Relaxed structures from a DFT study of Al on Cd's site at the Te core of the Frank partial of interstitial type in CdTe (F-43m)

They can include metastable forms and reference structures, such as a clean host or a free molecule. Learned potentials proposed many of the starting structures, and made any amorphous part.

The defect in the dipole's cell (AlCd311Te312, charge +1), relaxed in r2SCAN:
624
Lattice="24.1519 -24.6526 0.0031 23.9229 24.6526 -0.1369 0 0 18.5481" pbc="T T T"
Cd 41.653 2.277 -0.106
Te 33.541 3.314 -0.061
Cd 35.855 5.045 -0.058
Te 28.041 7.082 -0.078
Cd 22.598 8.008 -0.065
Cd 30.718 8.1 -0.104
Te 22.673 10.859 -0.086
Te 30.76 10.976 -0.118
Cd 25.37 11.787 -0.102
Cd 17.385 12.163 -0.065
Te 27.914 -15.615 -0.025
Cd 30.588 -14.75 -0.02
Te 14.678 -12.53 0.007
Te 30.626 -11.942 -0.021
Te 22.63 -11.829 -0.026
Cd 17.245 -11.268 -0.01
Cd 33.392 -11.344 -0.019
Cd 25.295 -10.851 -0.028
Te 33.359 -8.499 -0.021
Te 17.355 -8.419 -0.007
Cd 12.043 -8.168 0.015
Te 25.336 -8.013 -0.027
Cd 36.136 -7.946 -0.01
Cd 19.93 -7.172 -0.021
Cd 28.038 -7.11 -0.025
Te 12.21 -5.332 0.048
Cd 6.762 -5.116 0.004
Te 36.084 -5.074 0.03
Te 19.96 -4.307 -0.018
Te 28.1 -4.262 -0.022
Cd 30.842 -3.431 -0.014
Cd 22.637 -3.314 -0.022
Te 22.614 -0.455 -0.026
Te 30.856 -0.546 0.014
Cd 17.06 0.263 -0.026
Cd 33.584 0.351 -0.01
Cd 25.339 0.455 -0.016
Te 16.993 3.318 0.032
Te 25.3 3.308 -0.04
Cd 28.029 4.225 -0.046
Cd 19.74 4.251 -0.019
Te 9.144 5.239 -0.036
Te 19.865 7.133 -0.049
Te 11.864 8.374 0.039
Cd 14.731 8.741 -0.003
Te 14.596 11.593 -0.03
Al 11.717 5.769 0.165
Cd 37.739 1.982 1.086
Cd 40.498 -1.374 2.008
Te 8.053 1.538 2.002
Te 43.118 -2.348 2.11
Cd 13.691 -1.077 2.092
Cd 45.496 2.388 2.128
Te 12.748 4.335 2.094
Cd 24.122 23.216 2.139
Te 40.237 -5.813 2.187
Cd 42.99 -5.153 2.169
Te 16.001 -4.689 2.239
Cd 8.059 -1.271 2.216
Te 40.352 1.409 2.206
Cd 5.344 2.38 2.168
Te 37.398 4.516 2.239
Cd 15.645 4.636 2.225
Te 5.083 5.201 2.244
Cd 39.958 5.765 2.152
Te 32.1 7.179 2.215
Cd 26.667 8.01 2.24
Cd 34.557 8.68 2.162
Te 26.725 10.86 2.217
Te 34.683 11.529 2.184
Cd 21.376 11.866 2.232
Cd 29.393 11.883 2.201
Te 21.406 14.699 2.204
Te 29.452 14.739 2.186
Cd 24.1 15.596 2.194
Cd 16.084 16.027 2.224
Cd 32.036 15.95 2.184
Te 24.102 18.428 2.167
Cd 26.755 19.404 2.172
Te 24.208 -23.266 2.266
Te 21.391 -19.449 2.291
Cd 24.01 -18.427 2.287
Te 16.005 -16.071 2.312
Te 31.92 -15.742 2.28
Te 23.957 -15.602 2.291
Cd 18.602 -14.91 2.299
Cd 26.606 -14.63 2.293
Te 34.698 -12.388 2.304
Te 18.651 -12.076 2.304
Cd 13.283 -11.754 2.329
Te 26.628 -11.805 2.294
Cd 21.26 -10.932 2.295
Cd 29.325 -10.93 2.298
Te 37.425 -9.057 2.302
Te 21.307 -8.084 2.295
Te 29.362 -8.099 2.296
Cd 15.94 -7.551 2.28
Cd 32.113 -7.365 2.295
Cd 23.977 -7.086 2.295
Te 8.218 -5.868 2.301
Te 32.141 -4.5 2.304
Te 24.025 -4.236 2.291
Cd 18.558 -3.41 2.303
Cd 26.733 -3.32 2.298
Te 2.841 -2.411 2.306
Te 18.502 -0.516 2.306
Te 26.746 -0.466 2.3
Cd 29.474 0.431 2.329
Cd 21.21 0.465 2.288
Te 21.151 3.328 2.294
Te 29.432 3.295 2.275
Cd 23.899 4.22 2.282
Cd 32.133 4.276 2.253
Cd 7.711 6.121 2.318
Te 23.958 7.072 2.256
Te 15.858 7.524 2.314
Cd 18.626 8.227 2.276
Te 18.64 11.078 2.253
Cd 13.347 12.741 2.299
Te 13.418 -8.91 2.355
Cd 10.787 -4.605 2.367
Cd 34.922 -3.822 2.365
Te 10.877 -1.762 2.432
Te 34.889 -0.886 2.353
Cd 10.529 9.451 2.405
Cd 37.067 0.023 4.003
Te 39.051 -2.048 4.336
Cd 44.389 -1.42 4.438
Cd 25.502 -22.249 4.539
Cd 38.914 -4.832 4.505
Te 4.005 1.433 4.477
Te 44.292 1.388 4.456
Cd 8.956 2.336 4.523
Te 41.388 5.075 4.481
Cd 11.712 5.532 4.468
Te 35.957 7.911 4.48
Cd 30.719 8.101 4.533
Cd 38.486 9.27 4.495
Te 22.677 10.859 4.549
Te 30.759 10.976 4.52
Cd 25.373 11.792 4.535
Cd 33.291 12.319 4.506
Te 25.424 14.635 4.51
Te 17.373 14.999 4.544
Cd 28.087 15.63 4.505
Cd 20.12 15.704 4.524
Te 20.128 18.521 4.489
Te 28.104 18.472 4.481
Cd 22.811 19.409 4.488
Te 22.866 22.237 4.459
Te 25.317 -19.421 4.588
Cd 20.075 -18.527 4.616
Cd 27.951 -18.451 4.572
Te 20.003 -15.715 4.619
Te 27.924 -15.631 4.595
Cd 30.599 -14.762 4.598
Cd 22.629 -14.658 4.614
Te 14.689 -12.538 4.636
Te 30.632 -11.949 4.607
Te 22.63 -11.826 4.617
Cd 33.395 -11.326 4.625
Cd 17.244 -11.245 4.612
Cd 25.297 -10.851 4.617
Te 9.498 -9.489 4.646
Te 33.36 -8.485 4.614
Te 17.336 -8.394 4.598
Te 25.339 -8.012 4.616
Cd 36.139 -7.94 4.627
Cd 19.927 -7.186 4.614
Cd 28.041 -7.109 4.618
Cd 6.792 -5.089 4.6
Te 19.969 -4.322 4.603
Te 28.1 -4.261 4.62
Cd 14.685 -3.958 4.635
Cd 30.843 -3.433 4.623
Cd 22.643 -3.315 4.607
Te 6.834 -2.255 4.56
Cd 4.147 -1.389 4.595
Te 22.622 -0.457 4.6
Cd 17.091 0.407 4.622
Cd 33.58 0.353 4.63
Cd 25.344 0.453 4.614
Cd 41.638 2.276 4.558
Te 25.304 3.306 4.6
Te 33.541 3.316 4.576
Te 16.915 3.376 4.557
Cd 19.697 4.25 4.589
Cd 28.032 4.225 4.593
Te 8.94 5.145 4.631
Cd 35.852 5.054 4.578
Te 19.865 7.131 4.596
Te 28.042 7.082 4.558
Cd 22.598 8.007 4.577
Cd 14.662 8.763 4.619
Te 14.607 11.617 4.616
Cd 17.392 12.171 4.573
Cd 12.02 -8.124 4.676
Te 36.087 -5.067 4.667
Te 14.581 -1.091 4.685
Te 30.854 -0.548 4.654
Te 11.846 8.352 4.659
Te 12.127 -5.283 4.751
Te 11.711 1.778 4.849
Cd 11.559 -1.099 5.055
Cd 37.72 1.992 5.674
Cd 40.488 -1.374 6.653
Te 40.235 -5.806 6.824
Cd 42.986 -5.148 6.809
Te 43.109 -2.343 6.756
Te 7.67 1.38 6.789
Cd 45.567 2.38 6.754
Cd 39.951 5.77 6.794
Cd 34.556 8.673 6.803
Te 34.683 11.521 6.822
Cd 29.393 11.884 6.838
Te 21.413 14.698 6.84
Te 29.448 14.739 6.826
Cd 24.106 15.598 6.828
Cd 32.024 15.968 6.822
Te 24.122 18.431 6.801
Cd 26.777 19.411 6.798
Cd 24.153 23.236 6.757
Te 24.291 -23.244 6.886
Te 21.405 -19.458 6.924
Te 29.193 -19.406 6.921
Cd 24.022 -18.432 6.905
Te 31.906 -15.708 6.926
Te 23.972 -15.607 6.924
Cd 18.595 -14.898 6.933
Cd 26.628 -14.648 6.924
Te 34.693 -12.383 6.938
Te 18.64 -12.062 6.935
Te 26.638 -11.818 6.928
Cd 21.255 -10.931 6.937
Cd 29.334 -10.94 6.931
Te 37.425 -9.044 6.94
Te 21.302 -8.081 6.936
Te 29.368 -8.106 6.932
Cd 15.968 -7.616 6.946
Cd 32.117 -7.359 6.936
Cd 23.972 -7.083 6.933
Te 8.168 -5.85 6.949
Te 16.089 -4.761 6.934
Te 32.147 -4.494 6.942
Te 24.015 -4.233 6.932
Cd 18.6 -3.384 6.917
Cd 26.725 -3.32 6.938
Te 2.873 -2.401 6.9
Cd 8.081 -1.437 6.945
Te 18.538 -0.5 6.915
Te 26.736 -0.466 6.941
Cd 21.232 0.476 6.915
Te 40.312 1.407 6.851
Cd 5.064 2.437 6.874
Te 21.133 3.339 6.91
Te 29.431 3.293 6.914
Cd 23.882 4.222 6.91
Cd 32.132 4.273 6.891
Te 37.394 4.51 6.873
Cd 7.687 6.159 6.94
Te 23.963 7.073 6.894
Te 32.098 7.176 6.852
Te 15.821 7.503 6.934
Cd 26.671 8.011 6.876
Cd 18.599 8.224 6.911
Te 26.725 10.86 6.853
Te 18.64 11.075 6.889
Cd 21.378 11.862 6.867
Cd 13.339 12.754 6.936
Cd 16.085 16.034 6.86
Te 16 -16.064 6.954
Cd 13.287 -11.777 6.954
Te 13.431 -8.937 6.972
Cd 34.929 -3.809 7.002
Te 34.908 -0.872 6.987
Cd 29.467 0.428 6.967
Cd 15.918 4.556 6.972
Cd 10.531 9.437 6.957
Cd 10.692 -4.51 7.084
Te 12.981 4.737 7.059
Te 10.764 -1.727 7.579
Te 12.028 2.142 7.553
Cd 37.068 0.036 8.671
Te 14.535 -0.911 8.81
Cd 9.217 2.501 8.784
Te 39.043 -2.05 8.979
Cd 38.914 -4.834 9.147
Cd 44.412 -1.419 9.07
Te 44.31 1.39 9.067
Te 41.399 5.076 9.11
Te 35.959 7.906 9.119
Cd 38.481 9.279 9.138
Cd 33.29 12.322 9.139
Cd 28.079 15.621 9.144
Te 20.141 18.532 9.122
Te 28.077 18.46 9.13
Cd 22.825 19.419 9.116
Te 22.893 22.247 9.078
Cd 25.46 -22.236 9.246
Te 25.282 -19.413 9.24
Cd 20.088 -18.525 9.245
Cd 27.909 -18.436 9.243
Te 20.006 -15.713 9.247
Cd 22.636 -14.666 9.244
Te 22.637 -11.833 9.249
Cd 25.304 -10.857 9.247
Te 25.34 -8.017 9.247
Cd 14.657 -3.761 9.154
Te 22.608 -0.451 9.247
Cd 17.051 0.302 9.247
Te 3.945 1.421 9.231
Cd 41.655 2.277 9.169
Te 25.293 3.309 9.232
Te 33.541 3.314 9.213
Cd 28.023 4.224 9.228
Cd 19.739 4.253 9.249
Cd 35.855 5.045 9.216
Te 9.059 5.24 9.217
Te 19.867 7.135 9.224
Te 28.04 7.082 9.196
Cd 22.595 8.011 9.209
Cd 30.718 8.101 9.171
Te 22.677 10.861 9.188
Te 30.759 10.976 9.157
Te 14.635 11.65 9.244
Cd 25.373 11.788 9.172
Cd 17.418 12.195 9.209
Te 25.417 14.63 9.151
Te 17.388 15.02 9.179
Cd 20.137 15.716 9.158
Te 27.926 -15.62 9.251
Cd 30.608 -14.755 9.26
Te 14.678 -12.529 9.283
Te 30.63 -11.944 9.255
Cd 17.245 -11.268 9.264
Cd 33.396 -11.333 9.259
Te 9.501 -9.487 9.272
Te 33.36 -8.488 9.254
Te 17.355 -8.418 9.267
Cd 12.042 -8.16 9.294
Cd 36.137 -7.937 9.265
Cd 19.929 -7.166 9.253
Cd 28.043 -7.114 9.25
Te 12.211 -5.326 9.326
Cd 6.764 -5.117 9.284
Te 36.086 -5.065 9.304
Te 19.956 -4.301 9.256
Te 28.102 -4.265 9.253
Cd 30.844 -3.435 9.26
Cd 22.634 -3.31 9.252
Te 6.721 -2.293 9.267
Cd 4.058 -1.401 9.251
Te 30.857 -0.549 9.288
Cd 33.583 0.351 9.264
Cd 25.334 0.456 9.257
Te 17.003 3.329 9.296
Te 11.86 8.542 9.315
Cd 14.697 8.789 9.259
Cd 11.826 5.78 9.549
Cd 37.737 1.984 10.359
Cd 40.498 -1.372 11.283
Te 8.102 1.551 11.282
Cd 42.993 -5.148 11.443
Te 43.119 -2.343 11.383
Cd 13.682 -1.046 11.358
Cd 5.393 2.383 11.449
Cd 45.501 2.39 11.404
Cd 39.961 5.764 11.425
Cd 34.556 8.681 11.436
Te 24.107 18.43 11.442
Cd 26.759 19.408 11.448
Cd 24.128 23.219 11.417
Te 24.213 -23.262 11.542
Te 40.241 -5.806 11.462
Te 16 -4.685 11.507
Cd 8.06 -1.25 11.495
Te 40.35 1.411 11.479
Te 29.43 3.295 11.548
Te 12.858 4.109 11.519
Cd 32.131 4.276 11.526
Te 37.399 4.517 11.513
Cd 15.653 4.595 11.544
Te 5.044 5.195 11.539
Cd 7.676 6.098 11.529
Te 23.958 7.073 11.529
Te 32.1 7.179 11.489
Cd 26.668 8.011 11.514
Cd 18.604 8.223 11.541
Te 26.726 10.861 11.492
Te 18.646 11.077 11.525
Te 34.683 11.531 11.458
Cd 21.38 11.866 11.507
Cd 29.394 11.886 11.476
Te 21.411 14.7 11.48
Te 29.455 14.742 11.461
Cd 24.104 15.598 11.469
Cd 16.089 16.035 11.497
Cd 32.039 15.957 11.459
Te 21.397 -19.447 11.57
Cd 24.019 -18.429 11.571
Te 16.007 -16.071 11.584
Te 31.928 -15.753 11.562
Te 23.964 -15.604 11.568
Cd 18.604 -14.911 11.571
Cd 26.616 -14.639 11.566
Te 34.69 -12.35 11.599
Te 18.653 -12.076 11.576
Cd 13.282 -11.751 11.604
Te 26.635 -11.811 11.57
Cd 21.262 -10.932 11.565
Cd 29.332 -10.936 11.575
Te 37.429 -9.043 11.576
Te 13.417 -8.907 11.632
Te 21.308 -8.083 11.566
Te 29.364 -8.103 11.573
Cd 15.939 -7.547 11.551
Cd 32.115 -7.367 11.575
Cd 23.978 -7.086 11.566
Te 8.226 -5.861 11.579
Cd 10.793 -4.583 11.642
Te 32.141 -4.501 11.581
Te 24.025 -4.235 11.563
Cd 34.922 -3.821 11.64
Cd 18.553 -3.397 11.576
Cd 26.733 -3.32 11.571
Te 2.846 -2.408 11.582
Te 34.888 -0.885 11.627
Te 18.494 -0.505 11.579
Te 26.744 -0.466 11.572
Cd 29.473 0.43 11.602
Cd 21.203 0.47 11.562
Te 21.146 3.333 11.571
Cd 23.894 4.22 11.557
Te 15.844 7.509 11.556
Cd 13.344 12.753 11.56
Te 10.88 -1.74 11.732
Cd 10.536 9.485 11.652
Cd 37.066 0.023 13.278
Te 39.05 -2.048 13.609
Cd 44.387 -1.421 13.714
Te 4.015 1.434 13.745
Te 44.289 1.387 13.728
Cd 11.723 5.516 13.66
Te 22.864 22.236 13.731
Cd 25.511 -22.248 13.814
Cd 38.913 -4.833 13.78
Te 6.841 -2.244 13.841
Cd 9.014 2.337 13.809
Cd 41.636 2.276 13.831
Te 33.541 3.316 13.848
Te 41.388 5.075 13.755
Te 28.042 7.083 13.832
Te 35.957 7.911 13.753
Cd 22.597 8.009 13.848
Cd 30.719 8.102 13.807
Cd 14.665 8.755 13.844
Cd 38.486 9.269 13.766
Te 22.678 10.861 13.827
Te 30.76 10.977 13.794
Cd 25.375 11.794 13.81
Cd 17.391 12.168 13.837
Cd 33.292 12.321 13.78
Te 25.426 14.637 13.787
Te 17.371 14.996 13.817
Cd 28.09 15.633 13.779
Cd 20.118 15.702 13.796
Te 20.126 18.52 13.763
Te 28.11 18.476 13.756
Cd 22.809 19.407 13.761
Te 25.323 -19.42 13.879
Cd 20.075 -18.527 13.891
Cd 27.959 -18.452 13.879
Te 20.003 -15.715 13.893
Te 27.927 -15.632 13.88
Cd 30.605 -14.771 13.861
Cd 22.629 -14.657 13.885
Te 14.691 -12.539 13.908
Te 30.632 -11.957 13.892
Te 22.63 -11.825 13.889
Cd 33.392 -11.325 13.922
Cd 17.244 -11.245 13.883
Cd 25.296 -10.85 13.886
Te 9.5 -9.486 13.92
Te 33.359 -8.485 13.901
Te 17.337 -8.394 13.868
Te 25.338 -8.012 13.888
Cd 36.138 -7.941 13.9
Cd 19.927 -7.185 13.884
Cd 28.041 -7.109 13.89
Cd 6.797 -5.08 13.875
Te 36.087 -5.068 13.943
Te 19.97 -4.32 13.871
Te 28.1 -4.261 13.893
Cd 14.687 -3.956 13.902
Cd 30.843 -3.433 13.897
Cd 22.643 -3.313 13.878
Cd 4.151 -1.388 13.873
Te 14.594 -1.089 13.948
Te 22.622 -0.455 13.871
Te 30.853 -0.547 13.927
Cd 17.1 0.419 13.907
Cd 33.58 0.352 13.905
Cd 25.344 0.455 13.886
Te 25.304 3.308 13.874
Te 16.931 3.382 13.89
Cd 28.032 4.226 13.866
Cd 19.71 4.252 13.881
Cd 35.851 5.054 13.85
Te 8.947 5.15 13.86
Te 19.865 7.134 13.861
Te 11.854 8.329 13.914
Te 14.606 11.61 13.876
Cd 12.019 -8.117 13.952
Te 12.127 -5.274 14.029
Cd 11.595 -1.056 14.343
Te 11.774 1.832 14.27
Cd 37.719 1.992 14.949
Cd 40.486 -1.376 15.928
Te 43.105 -2.349 16.029
Cd 45.562 2.379 16.026
Cd 24.147 23.231 16.032
Te 40.229 -5.815 16.098
Cd 42.981 -5.154 16.083
Te 7.685 1.417 16.072
Te 40.311 1.405 16.125
Cd 5.061 2.433 16.144
Te 37.392 4.51 16.146
Cd 39.948 5.771 16.066
Te 32.099 7.176 16.126
Cd 34.557 8.673 16.076
Te 26.727 10.862 16.128
Te 34.684 11.52 16.095
Cd 21.371 11.86 16.143
Cd 29.394 11.887 16.113
Te 21.406 14.695 16.115
Te 29.451 14.743 16.1
Cd 24.101 15.595 16.103
Cd 16.079 16.025 16.133
Cd 32.028 15.972 16.095
Te 24.118 18.428 16.075
Cd 26.774 19.407 16.07
Te 24.285 -23.248 16.153
Te 21.402 -19.458 16.201
Cd 24.017 -18.431 16.186
Te 15.999 -16.064 16.226
Te 31.909 -15.717 16.211
Te 23.966 -15.605 16.199
Cd 18.593 -14.896 16.205
Cd 26.619 -14.641 16.193
Te 34.702 -12.424 16.225
Te 18.639 -12.061 16.207
Cd 13.288 -11.779 16.225
Te 26.631 -11.813 16.203
Cd 21.253 -10.93 16.207
Cd 29.326 -10.937 16.203
Te 37.42 -9.062 16.214
Te 13.434 -8.939 16.242
Te 21.301 -8.081 16.207
Te 29.365 -8.104 16.208
Cd 15.972 -7.619 16.217
Cd 32.114 -7.355 16.215
Cd 23.971 -7.082 16.203
Te 8.176 -5.843 16.222
Te 16.092 -4.763 16.201
Te 32.146 -4.492 16.218
Te 24.015 -4.232 16.204
Cd 18.606 -3.393 16.19
Cd 26.725 -3.319 16.21
Te 2.868 -2.404 16.171
Cd 8.083 -1.402 16.219
Te 18.549 -0.507 16.19
Te 26.737 -0.465 16.213
Cd 29.467 0.429 16.24
Cd 21.241 0.475 16.191
Te 21.142 3.337 16.197
Te 29.432 3.294 16.187
Cd 23.891 4.223 16.188
Cd 32.133 4.274 16.164
Te 5.087 5.246 16.215
Cd 7.736 6.155 16.169
Te 23.963 7.074 16.166
Te 15.825 7.509 16.191
Cd 26.672 8.012 16.15
Cd 18.614 8.223 16.178
Cd 10.533 9.398 16.193
Te 18.631 11.072 16.162
Cd 13.343 12.737 16.195
Cd 34.929 -3.811 16.277
Te 34.908 -0.873 16.261
Cd 15.944 4.61 16.289
Cd 10.698 -4.496 16.363
Te 12.874 4.746 16.499
Te 10.769 -1.7 16.86
Te 12.021 2.091 17.007
Cd 37.068 0.034 17.946
Te 14.539 -0.931 18.089
Cd 9.248 2.441 18.111
Te 39.041 -2.054 18.254
Cd 44.407 -1.422 18.343
Te 44.307 1.387 18.339
Cd 38.911 -4.839 18.421
Cd 14.662 -3.783 18.427
Te 41.392 5.075 18.384
Te 35.959 7.905 18.393
Cd 38.481 9.278 18.411
Cd 33.291 12.32 18.412
Te 25.415 14.629 18.424
Cd 28.077 15.62 18.417
Cd 20.116 15.699 18.432
Te 20.13 18.517 18.396
Te 28.076 18.46 18.402
Cd 22.814 19.409 18.389
Te 22.887 22.239 18.351
Cd 25.443 -22.238 18.514
Te 25.293 -19.413 18.513
Cd 20.079 -18.524 18.518
Cd 27.916 -18.429 18.515
Te 20.001 -15.711 18.521
Cd 22.629 -14.662 18.517
Te 9.501 -9.489 18.545
Te 6.72 -2.291 18.528
Cd 4.053 -1.41 18.523
Te 3.927 1.413 18.49
Te 17.367 14.991 18.453
